First-principles data

compound; symmetry; functional; real dielectric function ε1(633 nm); imaginary part of the dielectric function at 633 nm
orthorhombic SnCu5Pt6; Cmmm; r²SCAN; -4.7; 19
cubic Ga12RuY4; Im-3m; r²SCAN; -5.3; 20
tetragonal In2ZnHf3; P4/mmm; r²SCAN; 2.5; 16
hexagonal Mn3Sc2Si; P63/mmc; r²SCAN; -0.38; 19